First-principles data

* La₂LuO₆Y [P3m1, no. 156]: GGA-PBE lowest optical phonon at the zone centre (negative if imaginary) 57.74 cm⁻¹
* Cu₂PdPt [C2/m, no. 12]: EAM (force field) lowest optical phonon at the zone centre (negative if imaginary) 88.79 cm⁻¹
* Ge₃SiSn₂ [Cm, no. 8]: GGA-PBEsol lowest optical phonon at the zone centre (negative if imaginary) 57.43 cm⁻¹
* ordered Ga₀.₈Al₀.₂As [Cm, no. 8]: MACE-MPA-0 (machine-learned potential) lowest optical phonon at the zone centre (negative if imaginary) 71.10 cm⁻¹
* ordered SnS₀.₅Se₁.₅ [C2/m, no. 12]: PET-MAD-S 1.6+D3(BJ) (machine-learned potential) lowest optical phonon at the zone centre (negative if imaginary) 37.64 cm⁻¹
* ordered Hf₀.₅Zr₀.₅N [P4/mmm, no. 123]: PET-OMat-S (machine-learned potential) lowest optical phonon at the zone centre (negative if imaginary) 169.4 cm⁻¹
* BaCeF₂O₂ [R3m, no. 160]: GGA-PBE lowest optical phonon at the zone centre (negative if imaginary) 81.73 cm⁻¹
* Bi₂Se₃Te₃Y₂ [Cm, no. 8]: MACE-MPA-0+D3(BJ) (machine-learned potential) lowest optical phonon at the zone centre (negative if imaginary) 36.12 cm⁻¹
* Co₄Fe₂Ni [C2/m, no. 12]: PET-OMat-S (machine-learned potential) lowest optical phonon at the zone centre (negative if imaginary) 115.8 cm⁻¹
* MoN₂Ti₃ [Imm2, no. 44]: PET-OMat-S (machine-learned potential) lowest optical phonon at the zone centre (negative if imaginary) 158.7 cm⁻¹
* Ge₂N₄Sn [P2₁/m, no. 11]: SevenNet-l3i5 (machine-learned potential) lowest optical phonon at the zone centre (negative if imaginary) 75.44 cm⁻¹
* NiPtSi [P3m1, no. 156]: PET-OMat-S (machine-learned potential) lowest optical phonon at the zone centre (negative if imaginary) 92.87 cm⁻¹